Within r2SCAN, Sn at the Σ13 (510)[001] STGB in bcc Mo (solute coverage of one atom per 0.76 nm²) (remark: this method missed its lab check) is found to have a minimum segregation energy over all sites, relative to a substitutional site in bulk Mo (negative if bound) of -1.19 eV.